Computed values

According to DFT (LDA), BaSnO3 perovskite ((110) epilayer with 0% biaxial strain, sp. gr. C2/m, pseudocubic a ≤ b) (remark: the same calculation in r2SCAN+rVV10 missed its lab check; its symmetry isn't settled; r2SCAN+rVV10 missed a lab check of how strain shifts anatase's soft mode) has a soft-mode share of the ionic permittivity along a of 0.37 and a soft-mode share of the ionic permittivity along b of 0.36.